Computed values

[DFT-PBE] rhombohedral KLuS2 (space group R-3m): net magnetization = 0.00 Bohr magnetons per atom
[DFT-r2SCAN] LiPdAlF6 (space group P-31c): cell volume per atom = 10.9 Å3/atom
[r2SCAN+U] monoclinic BaYFe4O7 (space group P21): net magnetization = 0.08 Bohr magnetons per atom
[r2SCAN+U] wolframite-type MgWO4: shear modulus G = 70 GPa, Young modulus = 182 GPa
[r2SCAN+rVV10] tetragonal Ba3FeTe2I4 (space group P42/m): crystal density = 5.45 g/cm^3, E_hull (compound itself excluded from the hull) = 88 meV atom⁻¹, cohesive energy = 3.85 eV atom⁻¹
[DFT-r2SCAN] trigonal NaAgMnTe2 (space group P3m1): largest local moment = 4.37 Bohr magnetons, magnetisation μ0M = 0.00 T, E(lowest non-FM order) − E(FM) = -46 meV per magnetic atom
[DFT-PBE] tetragonal ordered Cs0.2Li0.8F (space group P-42m): formation enthalpy = -2.83 eV atom⁻¹
[PBEsol+DMFT at 600 K with a fixed double counting, paramagnetic] tetragonal Rh2CoGe (space group I4/mmm), double counting: fixed, kelvin: 600: DMFT spectral gap in the paramagnetic state = 0.0 eV, DMFT mass enhancement = 2.7, γ_DMFT per f.u. = 34.9 mJ/(mol K²), DMFT long-time local moment along one axis in the paramagnetic state, maximum over sites = 1.4 Bohr magnetons, largest DMFT instantaneous on-site magnetic moment (z component) = 1.80 Bohr magnetons
[DFT-r2SCAN] rhombohedral La2Ir7 (space group R-3m): formation enthalpy = -0.50 eV atom⁻¹
[r2SCAN+rVV10] monoclinic WCl4 (space group C2/m): crystal density = 4.71 g/cm^3, E_hull (compound itself excluded from the hull) = -28 meV atom⁻¹, cohesive energy = 3.84 eV atom⁻¹; vs measured: density 4.624 g/cm³, cohesive energy 3.76 eV per atom (heats of formation)
[DFT-r2SCAN] trevorite (NiFe2O4): net magnetization = 0.00 Bohr magnetons per atom; vs measured: saturation moment per atom 0.329 μB (inverse spinel, extrapolated to 0 K)
[r2SCAN+rVV10] orthorhombic PbThF6 (space group Cmme): crystal density = 7.07 g/cm^3, E_hull (compound itself excluded from the hull) = 34 meV atom⁻¹, cohesive energy = 5.61 eV atom⁻¹
[DFT-r2SCAN] tetragonal Li2BeF4 (space group I-42d): high-frequency dielectric constant ε∞ (r2SCAN) = 1.85
[r2SCANh] cubic Cs2PoBr6 (space group Fm-3m): net magnetization = 0.00 Bohr magnetons per atom
[DFT-PBE] monoclinic Cs3LaCl6 (space group P21/c): formation enthalpy = -2.24 eV atom⁻¹
[DFT-r2SCAN] monoclinic AcTaO4 (space group P2/c): cell volume per atom = 14.8 Å3/atom
[r2SCAN+rVV10] K2La2ZnS5 (space group P3m1): cell volume per atom = 26.9 Å3/atom
[r2SCAN+rVV10] RbPd2Br5 (space group C2/c): net magnetization = 0.00 Bohr magnetons per atom
[r2SCAN+U] NaCoIO6 (space group P312): cell volume per atom = 12.2 Å3/atom
[r2SCAN+U+rVV10] rhombohedral Ni(OH)3 (space group R3c): formation enthalpy = -1.02 eV atom⁻¹; vs measured: Ni(OH)3 (phase not stated): formation enthalpy -1.004 eV/atom (298 K)
[DFT-PBE] orthorhombic K2LiAlSb2 (space group Ibam): cell volume per atom = 30.6 Å3/atom
[r2SCAN+U] V2OBr2 (space group I4/mmm): net magnetization = 0.00 Bohr magnetons per atom
[r2SCAN+rVV10] tetragonal K4TiMn2As4 (space group I-42m): largest local moment = 4.17 Bohr magnetons, magnetisation μ0M = 0.00 T, E(lowest non-FM order) − E(FM) = -59 meV per magnetic atom
[DFT-r2SCAN] tetragonal Sr3Cr2Re2O12 (space group P-4m2): crystal density = 6.73 g/cm^3, E_hull (compound itself excluded from the hull) = 20 meV atom⁻¹, cohesive energy = 5.72 eV atom⁻¹, density of states at the Fermi energy = 0.22 per eV per atom
[a study of an altermagnet's splitting in HSE06 (with r2SCAN+U's k-mesh correction)] orthorhombic Co2O(PO4) (space group Pnma) (remark: from a coarse k-mesh): average altermagnetic spin splitting (HSE06) = 0.014 eV
[DFT-PBE] cubic K2ReF6 (space group Fm-3m): net magnetization = 0.00 Bohr magnetons per atom
[DFT-PBE] CsGdCdTe3 (space group Cmcm): net magnetization = 0.00 Bohr magnetons per atom
[r2SCAN+rVV10] monoclinic Eu2BS3Br (space group P21/m): crystal density = 5.09 g/cm^3, E_hull (compound itself excluded from the hull) = 8 meV atom⁻¹, cohesive energy = 4.87 eV atom⁻¹
[DFT-r2SCAN] TlIn3Te6 (space group Cm): cell volume per atom = 42.9 Å3/atom
[DFT-HSE06] monoclinic Na3Bi3O8 (space group Pm): calculated Eg (direct) = 2.61 eV
[DFT-r2SCAN] Ba2NiMnO6 (space group R-3m) (remark: the magnetic order is undecided): net magnetization = 0.30 Bohr magnetons per atom
[r2SCAN+rVV10] orthorhombic Ca(OH)2 (space group Fdd2): net magnetization = 0.00 Bohr magnetons per atom